* the reaction MoF6* → MoF5* + F* on Mo(111): harmonic transition-state theory on rev-vdW-DF2 (remark: this method missed its lab check on barriers; the saddle is mainly another motion than the bond's breaking) log10 of the rate constant of the forward reaction in s⁻¹ at 200 °C 10.4, log10 of the rate constant of the forward reaction in s⁻¹ at 300 °C 10.5, log10 of the rate constant of the forward reaction in s⁻¹ at 400 °C 10.6, lg(k_rev/s⁻¹) at 300 °C, site-normalised, unit coverages -8.0, log10 of the reaction probability per gas-surface collision at 300 °C 0.0
* Ru(0001) surface reaction step Al(CH3)2(s) + RuOF4(s) → Al(CH3)2F(s) + RuOF3(s), with (s) denoting an adsorbed surface species: harmonic transition-state theory on r2SCAN+rVV10//rev-vdW-DF2 (remark: the same calculation in rev-vdW-DF2 missed its lab check on barriers; no saddle, as the path falls straight to the products; a reactant or product has no intact minimum; further bonds break past the saddle) log10(kf/s⁻¹) at 200 °C, per site at unit coverages 12.7, log10(kf/s⁻¹) at 300 °C, per site at unit coverages 12.7, log10(kf/s⁻¹) at 400 °C, per site at unit coverages 12.6